DFT results

1. Hf4Ir4Co2Ni2Al3Ga (Fmm2): MACE-MPA-0 (machine-learned potential) shear modulus (Hill average) 35.96 GPa, Young's modulus (Hill average) 101.7 GPa, highest zone-centre vibration of the computed cell 294.6 cm⁻¹, Poisson's ratio (Hill average) 0.414, longitudinal speed of sound in a polycrystal 4.357 km/s, transverse speed of sound in a polycrystal 1.669 km/s
2. W4ZrHf (F-43m): MACE-MPA-0 (machine-learned potential) shear modulus (Hill average) 90.73 GPa, Young's modulus (Hill average) 242.0 GPa, elastic constant C11 343.1 GPa, elastic constant C12 191.6 GPa, elastic constant C44 102.3 GPa, Poisson's ratio (Hill average) 0.333
3. GaNi2La2 (Cmmm): PET-OMat-S (machine-learned potential) shear modulus (Hill average) 21.31 GPa, Young's modulus (Hill average) 57.47 GPa, Poisson's ratio (Hill average) 0.348, longitudinal speed of sound in a polycrystal 3.584 km/s, transverse speed of sound in a polycrystal 1.730 km/s, elastic Debye temperature 207.6 K
4. NbTa3Li2Na2Te8 (Cm): PET-MAD-S 1.6 (machine-learned potential) shear modulus (Hill average) 32.11 GPa, Young's modulus (Hill average) 79.37 GPa, highest zone-centre vibration of the computed cell 258.1 cm⁻¹, energy of mixing from NaLiNb2Te4 and NaLiTa2Te4 in the P-3m1 structure 0.799 meV/atom, Poisson's ratio (Hill average) 0.236, longitudinal speed of sound in a polycrystal 3.546 km/s
5. Pd5NiCo6Fe3 (Cm): MACE-MPA-0 (machine-learned potential) shear modulus (Hill average) 70.78 GPa, Young's modulus (Hill average) 186.0 GPa, highest zone-centre vibration of the computed cell 228.6 cm⁻¹, Poisson's ratio (Hill average) 0.314, longitudinal speed of sound in a polycrystal 5.238 km/s, transverse speed of sound in a polycrystal 2.729 km/s
6. Pd2Yb (Fd-3m): SevenNet-l3i5 (machine-learned potential) shear modulus (Hill average) 31.92 GPa, Young's modulus (Hill average) 87.18 GPa, elastic constant C11 137.1 GPa, elastic constant C12 93.71 GPa, elastic constant C44 41.34 GPa, highest zone-centre vibration of the computed cell 262.6 cm⁻¹
7. BiCdK (P4/nmm): PET-OMAD-S (machine-learned potential) shear modulus (Hill average) 11.51 GPa, Young's modulus (Hill average) 29.07 GPa, elastic constant C11 44.65 GPa, elastic constant C12 11.80 GPa, elastic constant C13 11.56 GPa, elastic constant C33 28.72 GPa
8. OsRb2F6 (Fm-3m): SevenNet-l3i5 (machine-learned potential) shear modulus (Hill average) 7.17 GPa, Young's modulus (Hill average) 18.45 GPa, elastic constant C11 21.91 GPa, elastic constant C12 10.64 GPa, elastic constant C44 8.43 GPa, Poisson's ratio (Hill average) 0.286
9. V3TiN (P4/mmm): PET-OMAD-S (machine-learned potential) shear modulus (Hill average) 70.01 GPa, Young's modulus (Hill average) 188.0 GPa, Poisson's ratio (Hill average) 0.343, longitudinal speed of sound in a polycrystal 7.086 km/s, transverse speed of sound in a polycrystal 3.466 km/s, elastic Debye temperature 503.0 K
10. CuPdBa2P2 (P-6m2): SevenNet-0 (machine-learned potential) shear modulus (Hill average) 19.42 GPa, Young's modulus (Hill average) 52.56 GPa, elastic constant C11 97.42 GPa, elastic constant C12 54.41 GPa, elastic constant C13 42.32 GPa, elastic constant C33 74.28 GPa
11. Ga3ZnCa (I-4m2): PET-OMAD-S (machine-learned potential) shear modulus (Hill average) 29.26 GPa, Young's modulus (Hill average) 75.22 GPa, elastic constant C11 88.84 GPa, elastic constant C12 38.97 GPa, elastic constant C13 39.00 GPa, elastic constant C33 118.5 GPa
12. MgCd2ZnS3Te (Pm): DFT (PBEsol) shear modulus (Hill average) 18.25 GPa, Young's modulus (Hill average) 49.47 GPa, highest zone-centre vibration of the computed cell 334.3 cm⁻¹, energy of mixing from Cd3ZnS3Te and Mg3ZnS3Te in the Pm structure 6.133 meV/atom, Poisson's ratio (Hill average) 0.355, longitudinal speed of sound in a polycrystal 4.249 km/s